{"compound": "RbScO2", "space_group": "I-42d", "system": "at 3 GPa", "method": "r²SCAN+D3(BJ)", "enthalpy relative to the P63/mmc structure [meV/atom]": 127.6}